Simulation summary

Formula & Symmetry & Case & Method & Remark & Result \\
\hline
monoclinic HfO2 & P21/c & interstitial Ta, net spin 1 μB at charge 0 and 0 μB at charge -1 & HISS & such values missed their lab check & reorganization energy in charge state 0, from the optimized geometry of charge state -1 0.66 eV; Huang–Rhys factor for lattice relaxation after the charge-state change -1 → 0, evaluated in charge state 0 17; effective vibrational quantum ħΩ at charge 0 along the generalized coordinate Q between charge states 0 and -1 28 meV; reorganization energy in charge state -1, from the optimized geometry of charge state 0 0.64 eV; Huang–Rhys factor for lattice relaxation after the charge-state change 0 → -1, evaluated in charge state -1 17; effective vibrational quantum ħΩ at charge -1 along the generalized coordinate Q between charge states 0 and -1 27 meV \\
4H-SiC & P63mc & interstitial Rh, net spin 2 μB at charge +1 and 1 μB at charge 0, in a metastable form at charge 0 & r2SCAN meta-GGA & the spin is unsure; such values missed their lab check & reorganization energy in charge state +1, from the optimized geometry of charge state 0 0.63 eV; reorganization energy in charge state 0, from the optimized geometry of charge state +1 1.27 eV \\
diamond cubic silicon & - & nearest-neighbor Fe$_\text{i}$–H$_\text{i}$ pair, spin-polarized, total moment 2 μB at charge state +1 and 3 μB at charge state 0, not the lowest-energy structure but a metastable one at charge state 0 & DD-r²SCAN & from an extrapolated curve; such values missed their lab check & reorganization energy in charge state 0, from the optimized geometry of charge state +1 0.36 eV \\
β-silicon nitride & P6$_{3}$/m, No. 176 & Pt$_\text{i}$, spin state with total moment 1 μB for defect charge -1 and 0 μB for defect charge -2 & DD-r²SCAN & one charge is never the lowest (negative U); such values missed their lab check & reorganization energy in charge state -1, from the optimized geometry of charge state -2 0.91 eV; Huang–Rhys factor for lattice relaxation after the charge-state change -2 → -1, evaluated in charge state -1 15; effective vibrational quantum ħΩ at charge -1 along the generalized coordinate Q between charge states -1 and -2 52 meV; reorganization energy in charge state -2, from the optimized geometry of charge state -1 0.96 eV; Huang–Rhys factor for lattice relaxation after the charge-state change -1 → -2, evaluated in charge state -2 15; effective vibrational quantum ħΩ at charge -2 along the generalized coordinate Q between charge states -1 and -2 56 meV \\